First-principles data

α-cristobalite SiO2(101) slab with single (Q3) silanols at a coverage of 4.9 nm⁻², C atom (in C10H10O3Sc; bonded to H, 2 C and Sc; C-C 1.41 to 1.42 Å, C-Sc 2.45 Å; one of 5 alike) of the adsorbed product of the step O-Sc(C5H5)2* + O3 → O-Sc(C5H5)(C5H5O3)* (earlier: ScCp3 binds at O-H and loses Cp as CpH), coverage 0.61 per nm²; PBEsol ΔSCF on r2SCAN+rVV10 geometries (remark: not checked against measurements; the product may have lower forms); core-level C 1s binding-energy shift (relative to C bonded to H, 2 C and Sc in gaseous ScCp3): 0.10 eV